crystal  symmetry  method  density of states N(E) averaged over approximately EF ± 0.2 eV [states/eV per atom]
Ti4CoAl3  Cm  LDA  0.986
Pt3ReY2Si4  P-4m2  WC  0.372